We ran ωB97X-D3(BJ) on gaseous P(NEtMe)2(OH) (name: bis(ethylmethylamino)(hydroxy)phosphine) and found that its length of the shortest bond between central P and ligand N is 1.685 Å, its maximum P–N distance (central atom to ligand) is 1.703 Å, its P-O internuclear distance is 1.657 Å, its angle N-P-N is 110 deg, its θ$_{min}$(N–P–O) is 95 deg and its largest ∠N–P–O is 99 deg.